First-principles data

r2SCAN+rVV10 run on short-circuited Mo(110)/Hf0.5Zr0.5O2(001)/Mo(110) capacitor with a polar Pca2_1 film, 8 cation planes thick, ordered alloy, bcc Mo strained to fit the film, abrupt single-domain model, polarization counted from cubic fluorite, with Ru in place of the metal of the electrode's first plane at its top interface, polarized toward the top interface, at the interface that the polarization points away from (remark: not checked against measurements; an electrode reconstructed) finished: areal density of contacts from the film's Hf to the electrode's Mo = 12.6 per nm², shortest length of contacts from the film's Hf to the electrode's Mo = 2.96 Å, mean length of contacts from the film's Hf to the electrode's Mo = 3.43 Å